{"formula": "gallium nitride", "case": "Au-on-Ga substitution (Au_Ga), charge +1, spin 3/2, about C3v symmetry, nucleus: Ga with 4 N at 1.94 to 1.95 Å, 5.52 Å from the atom with the most spin, mean of 3 alike", "xc": "HSE06", "remark": "the isotropic part lacks core polarization", "isotropic hyperfine parameter a(⁶⁹Ga) [MHz]": -2.36, "anisotropic part (A∥ − a_iso)/2 of the ⁶⁹Ga hyperfine interaction [MHz]": 0.14}